DFT results

| Crystal | Case | Theory | Remark | Reaction energy of the ligand's uptake [eV] |
|---|---|---|---|---|
| (10-14)-oriented CoCl2 surface | reaction Co* + Cl* + H2O(g) → Co(OH)* + HCl(g) at a top Co atom (originally bonded to 5 Cl), 1.49 nm² cell | ωB97M-V//r2SCAN+rVV10 | not checked against measurements | 0.31 |
| fluorinated monoclinic ZrO2(-111), with 18.0 F per nm² | reaction Zr* + F* + iPrOH(g) → Zr(OiPr)* + HF(g) at a top Zr atom (originally bonded to 6 F; already out on the surface, 6.4 Å from its lattice site), in a rebuilt form of the surface, 1.33 nm² cell | RPBE//r2SCAN+rVV10 | not checked against measurements; includes a rearrangement of the surface; the surface has many rebuilt forms, and lower ones may exist; the surface is metastable, as it has a lower form | 2.27 |
| HfF4(100) with an extra HfF4 formula unit | reaction Hf(OCH3)* + F* + Si(CH3)3(OCH3)(g) → Hf(OCH3)2* + SiF(CH3)3(g) at the added Hf atom (originally bonded to 6 F), 1.52 nm² cell | rev-vdW-DF2//r2SCAN+rVV10 | not checked against measurements | -0.44 |
| GaF3 (01-12) facet at its site of sixfold coordination | reaction Ga* + F* + SiBr4(g) → GaBr* + SiFBr3(g) at a top Ga atom (originally bonded to 6 F), 2.01 nm² cell | r2SCAN+rVV10 | not checked against measurements | -0.87 |
| β-ZrF4(100) with one added ZrF4 unit | reaction Zr(tfac)3* + F* + Htfac(g) → Zr(tfac)4* + HF(g) (tfac = trifluoroacetylacetonate) at the added Zr atom (originally bonded to 6 F), 1.54 nm² cell | r2SCAN+rVV10 | not checked against measurements; a state may be metastable; crowded by its periodic images | 0.87 |
| (100)-oriented LiF surface | reaction Li* + F* + CH3SH(g) → Li(SCH3)* + HF(g) at a top Li atom (originally bonded to 5 F), 1.18 nm² cell | rev-vdW-DF2//r2SCAN+rVV10 | not checked against measurements | 1.58 |
| 5-coordinate surface site on α-AlF3(01-12) | reaction Al(OH)* + F* + H2O(g) → Al(OH)2* + HF(g) at a top Al atom (originally bonded to 5 F), 1.92 nm² cell | rev-vdW-DF2//r2SCAN+rVV10 | not checked against measurements | 0.20 |
| ScF3(100) surface at its five-coordinated site | reaction ScI* + F* + HI(g) → ScI2* + HF(g) at a top Sc atom (originally bonded to 5 F), 1.62 nm² cell | r2SCAN+rVV10 | not checked against measurements; a state may be metastable; includes a rearrangement of the surface | 0.12 |